Sc2MgO4 in Imma, No. 74 / BEEF-vdW / formation energy -3.35 eV/atom
ZrVGe in P4/nmm / DFT-PBEsol / volume 16.4 Å³/atom
argyrodite Li6PO5Br / DSH / calculated band gap 9.15 eV
Mg2Bi2O7 in C2/m / HSEsol (remark: without LO-TO splitting) / highest zone-center phonon 866 cm-1
PdSc2Si2 in P4/mbm, No. 127 / DFT-r2SCAN / volume 16.9 Å³/atom
Pb5S2Te3 in C2/m, No. 12 / DFT-r2SCAN / volume 31.3 Å³/atom
Ba2STe in P4/mmm / AM05 / calculated smallest direct gap 1.669 eV
RuPt5 in C2/m / AM05 (remark: doubtful: it includes the strain energy of another functional's geometry) / formation energy 0.02 eV/atom
AlMoV4 in P4/mmm, No. 123, at 6 GPa / DFT-r2SCAN / lattice constant a 3.047 Å / lattice constant c 8.713 Å / density 6.705 g/cm³ / mean distance to the nearest neighbour 2.564 Å / shortest distance from Al to its first shell of neighbours 2.631 Å / longest distance from Al to its first shell of neighbours 3.047 Å
TiSe3 in P2_1/m, No. 11 / r²SCAN+D3(BJ) / formation energy -0.97 eV/atom
Zn3MgTe2SSe in Amm2, No. 38 / DFT-r2SCAN / hole mass (harmonic mean over directions) 0.309 m_e / highest zone-centre vibration of the computed cell 346.2 cm⁻¹ / energy of mixing from MgZn3S3Se and MgZn3Te3Se in the Amm2 structure -2.293 meV/atom
Al3CuPt2Y3 in P-62m, No. 189 / DFT-r2SCAN / resistivity from phonons at 300 K (in the basal plane) 37.42 μΩ cm / resistivity from phonons at 300 K (along c) 15.98 μΩ cm / electron-phonon coupling constant λ 0.439 / electrons' mean free path at 300 K 5.739 nm
Mg2Hg4SeS5 in Cm / DFT-PBEsol (remark: doubtful: it relaxed to a cell whose proportions differ from the given one's by over 8%) / formation energy -0.58 eV/atom
CdPtSc in I4mm, No. 107, on the lattice of ScPtAu / SCAN / calculated band gap 0.00 eV
L12 ZrRh3 in Pm-3m / DFT-PBEsol (remark: without LO-TO splitting) / highest zone-center phonon 215 cm-1
Ag3Au in I4/mmm, No. 139, -3% biaxial strain in the (001) plane, other dimensions held / DFT-PBEsol (remark: without LO-TO splitting) / highest zone-center phonon 198 cm-1
AlIn3PNSb2 in Pm, No. 6 / DFT-HSE06 (remark: doubtful: the cell and its end members may not have kept one structure) / energy of mixing from In3AlP2Sb2 and In3AlN2Sb2 in the Pm structure 74.43 meV/atom
Zn3GeN in Pm-3m / DFT-HSE06 / density of states within about 0.2 eV of the Fermi level 0.405 states/eV per atom
CsZnAs in P-6m2 / vdW-DF3-opt2 / calculated band gap 0.27 eV
wurtzite InSb, +1.5% uniaxial strain along [0001] / PBE0 / calculated band gap 0.87 eV [observed: unstrained InSb (ZnS type, F-43m): band gap 0.17 eV (298 K)]
Ga5P4Sb in Imm2, No. 44 / SG4 / volume 21.4 Å³/atom
AlGa5PAs5 in P3m1, No. 156 / DFT-r2SCAN (remark: doubtful) / lattice thermal conductivity along the c axis at 300 K 24.88 W/(m K)
NaGeH in P21/m / MACE-MPA-0 (machine-learned potential) / lowest optical phonon at the zone centre (negative if imaginary) 96.33 cm⁻¹
Al5GaN4P2 in P3m1, No. 156 / PET-OMAD-S (machine-learned potential) / volume 13.3 Å³/atom
CuAgIrTi in F-43m, No. 216 / DFT-HSE06 / formation energy -0.18 eV/atom
Ni2Ti in Fd-3m, No. 227, -0.8% uniaxial strain along [001] / DFT-r2SCAN / lowest optical phonon at the zone centre (negative if imaginary) -32.20 cm⁻¹
RuCuW4Ta4 in Cmmm, No. 65 / r²SCAN+D3(BJ)-ATM / volume 16.1 Å³/atom
Ga2Sc6O in Fm-3m, No. 225 / DFT-HSE06 (remark: doubtful: the average over energy may be far from the value at the Fermi level itself, and can even change the other way) / density of states within about 0.2 eV of the Fermi level 0.745 states/eV per atom
W4La2SiGe3C2 in I4mm, No. 107 / DFT-PBEsol / formation energy -0.39 eV/atom
Nb10GaGe in C2/m / DFT-HSE06 / volume 17.3 Å³/atom
InAgSn in P4/nmm, No. 129 / r²SCAN+SOC / volume 23.1 Å³/atom
AlB3P2Sb2 in Cmm2, No. 35, at 3 GPa / DFT-PBEsol / volume 16.3 Å³/atom